Calculated properties

| Formula | Symmetry | Case | Theory | Remark | Result |
|---|---|---|---|---|---|
| Fe9PtSn2 | Cmmm, No. 65 | +3.6% uniaxial strain along [100], other dimensions held | GGA-PBEsol | doubtful | energy relative to the unstrained cell 12.97 meV/atom |
| Mn2FePtNi4 | Pmm2, No. 25 | +3% biaxial strain in the (010) plane | GGA-PBE | - | net moment 1.40 μB per atom |
| Pb3Ti2SnO9 | P4mm, No. 99 | -1.6% biaxial strain in the (001) plane | r²SCAN | - | energy relative to the unstrained cell 0.757 meV/atom; mean in-plane stress, positive in tension -0.613 GPa |
| K2SrH2Cl2 | P4/mmm, No. 123 | at 4 GPa | PET-OMAD-S+D3(BJ) (machine-learned potential) | - | volume 22.7 Å³ per atom |
| rock-salt NaCl | Fm-3m, No. 225 | - | GGA-PBEsol | - | hole mass (harmonic mean over directions) 1.242 m_e |
| Ba2TiTaO6 | P4/mmm, No. 123 | - | LDA | doubtful: it includes the strain energy of another functional's geometry | energy of formation -3.55 eV per atom |
| Ta3Mn2Ga6 | Pmmn | - | GGA-PBE | - | energy of formation -0.17 eV per atom |
| L11 PtCu | R-3m, No. 166 | +1% biaxial strain in the (0001) plane | GGA-PBE | - | strain normal to the (0001) plane -0.847 % |